First-principles data

Q: What does transition-state theory on r2SCAN+rVV10 give for the reaction [C4H9S]* + SiH(NMe2)3 → NMe2* + [C4H9S]SiH(NMe2)2 (SiH(NMe2)3 = tris(dimethylamino)silane) at a full inhibitor layer of butanethiol (bound by BuSH → C4H9S* + ½ H2; 5.7 per nm²), less one molecule per cell, on clean Ru(0001) surface (1.57 nm² cell, gas at 10 Pa) (remark: not checked against measurements; from a constrained structure, not a true saddle; the final products' energy is unknown; with estimated vibrations)?
A: The log10 of the site-normalized net reaction rate in s⁻¹ at 150 °C, with competing channels neglected is -50.8, the log10 of the site-normalized net reaction rate in s⁻¹ at 250 °C, with competing channels neglected is -41.8 and the log10 of the site-normalized net reaction rate in s⁻¹ at 350 °C, with competing channels neglected is -35.7.

Q: What does transition-state theory on rev-vdW-DF2//r2SCAN+rVV10 give for the reaction MoF6 → MoF5* + F* on bare amorphous HfO2 (1.19 nm² cell, gas at 10 Pa) (remark: this method missed its lab check on sticking probabilities; a higher saddle may lie on the way; a lower, reacted state exists; an upper limit; includes a rearrangement of the surface; no saddle was found; one patch of a glass that a learned potential made)?
A: The log10 of the site-normalized net reaction rate in s⁻¹ at 150 °C, with competing channels neglected is 4.2, the log10 of the site-normalized net reaction rate in s⁻¹ at 250 °C, with competing channels neglected is 4.2, the log10 of the site-normalized net reaction rate in s⁻¹ at 350 °C, with competing channels neglected is 4.2 and the log10 of the site-normalized net reaction rate in s⁻¹ at 450 °C, with competing channels neglected is 4.1.